Formula	Space group	Case	Method	Result
GaAl2P2Sb	I-4m2	(100) surface plane, 10.0 Å thick	DFT (r2SCAN)	ionization energy 5.1 eV
ScMn2Ga4	I4/mmm	-	MACE-MPA-0 (machine-learned potential)	bulk modulus 80 GPa
CdHfN2	P3m1	-	DFT (r2SCAN)	hole mass (harmonic mean over directions) 0.391 m_e
CoPdNi2	R3m	-	DFT (r2SCAN)	volume 12 Å³ per atom